Cs₃H₅Mn (I4/mcm), neutral lithium interstitial, 36-site supercell; WC; net spin magnetisation per cell: 19 μB; maximum site-projected spin moment: 3.963 μB
BaGeO₅Zr (C2/c), antimony dopant on a germanium site, 1/4 substitution; r2SCAN; net spin magnetisation per cell: 1 μB; maximum site-projected spin moment: 0.201 μB